Calculated properties

Within PBE0-D3(BJ), the gas-phase reaction Sc(OiPr)3 → Sc(OH)(OiPr)2 + propene (remark: not checked against measurements) is found to have a reaction enthalpy change, ΔH_rxn (298 K) of 75.2 kJ mol⁻¹ and a molar reaction entropy Δ_rS_m at 298 K and 1 bar of 180 J/(mol K).
Within HISS, C substituting for O (C_O) in alpha-quartz silica (total magnetic moment 1 μB for q = -1 and 0 μB for q = -2) (remark: one vibration describes it poorly; such values missed their lab check) is found to have a mean number of phonons emitted (Huang–Rhys factor) on relaxing in charge state -1 from the charge -2 geometry of 23, an effective mode energy in charge state -1, one-dimensional -1/-2 configuration coordinate of 78 meV, a mean number of phonons emitted (Huang–Rhys factor) on relaxing in charge state -2 from the charge -1 geometry of 35, an effective mode energy in charge state -2, one-dimensional -1/-2 configuration coordinate of 64 meV and a full width at half maximum of the emission band at 0 K for hole capture at charge -2 of 0.55 eV.
CH₃ adlayer on the Al/Rh-terminated RhAl(110) surface (A = 1.01 nm²) was studied in r²SCAN+rVV10//rev-vdW-DF2 (remark: not checked against measurements), where its ΔE_ads per adsorbate (mean, 1.0 nm^-2, negative = exothermic) equals -1.90 eV, its ΔE_ads per adsorbate (mean, 3.0 nm^-2, negative = exothermic) equals -1.84 eV, its ΔE_ads per adsorbate (mean, 4.9 nm^-2, negative = exothermic) equals -1.82 eV, its ΔE_ads per adsorbate (mean, 5.9 nm^-2, negative = exothermic) equals -1.76 eV, its ΔE_ads per adsorbate (mean, 7.9 nm^-2, negative = exothermic) equals -1.67 eV and its ΔE_ads per adsorbate (mean, 8.9 nm^-2, negative = exothermic) equals -1.61 eV.
Within HSE, Zn substituting for Si (Zn_Si) in 3C-silicon carbide (chemical potentials referenced to the elemental phases) (remark: not checked against measurements) is found to have a formation energy ΔE_f with the Fermi level at the center of the bandgap of 4.80 eV, a q minimizing the formation energy E_f(q) at E_F = E_g/2 above the VBM of -1 e, a formation energy in the +1 charge state with the Fermi level at the valence band maximum of 4.86 eV, a formation energy in the 0 charge state with the Fermi level at the valence band maximum of 5.13 eV, a formation energy in the -1 charge state with the Fermi level at the valence band maximum of 5.92 eV and a formation energy in the -2 charge state with the Fermi level at the valence band maximum of 7.26 eV.
Within r²SCAN+rVV10//rev-vdW-DF2, the reaction RuCl2(CO)3(g) + 2 SiH(CH3)3(g) → Ru(s) + 2 SiCl(CH3)3(g) + 3 CO(g) + H2(g) (remark: this method missed its lab check, putting depositions too far uphill) is found to have an electronic contribution to the reaction energy of 0.28 eV, a ΔG_rxn (200 °C, each gas at 1 bar) of -1.74 eV, a ΔG_rxn (300 °C, each gas at 1 bar) of -2.12 eV and a ΔG_rxn (400 °C, each gas at 1 bar) of -2.49 eV.
Within scalar-relativistic r²SCAN, an isolated neutral Rh–Cs atom pair (best candidate found for the electronic ground state) is found to have a HOMO level at 0.8 Å separation of -2.54 eV, a HOMO level at 0.9 Å separation of -2.01 eV, a HOMO level at 1 Å separation of -3.48 eV, a HOMO level at 1.1 Å separation of -4.54 eV, a HOMO level at 1.2 Å separation of -5.65 eV and a HOMO level at 1.3 Å separation of -6.24 eV.
The reaction Si-C + NH3 → Si-NH2 + H-C of one molecule with one Si-C bond in a-SiCN:H with 39 at.% H (modeled as Si₃₆N₂₂C₂₈H₅₄) (one bond chosen for a low TS, 1.96 Å long, coordination 1 N + 3 C at the attacked Si and 1 H + 3 Si at the leaving C, angles to the bond at that C 102°, 111°, 121°) was studied in PBE0-D3(BJ) on r²SCAN+rVV10 geometries (remark: barely checked against measurements; the glass is a bond-switching model; probably about 0.2 eV too low, to judge by coupled cluster on molecules), where its transition-state energy relative to the gas-phase molecule and pristine glass equals 0.47 eV and its activation barrier ΔE‡ referenced to the molecule's most stable precursor state at the bond equals 0.83 eV.
A C atom (in C2H3O2; bonded to 2 O and C) of reacted acetic acid (split into C2H3O2 (on Hf) and H (on O)) on hydroxyl-covered m-HfO₂(1̄11) with terminal OH at 2.3/nm², bridging OH at 2.3/nm² and H₂O at 2.3/nm² (adsorbate coverage of 0.76 per nm²) was studied in HSE06 ΔSCF on r²SCAN+rVV10 geometries (remark: not checked against measurements; other products may be lower; less sure, as electrons probably drifted into a level that the hole pulls down), where its chemical shift ΔE_b of the carbon 1s binding energy relative to carbon bonded to 2 oxygen atoms and to carbon in AcOH vapour equals -1.67 eV.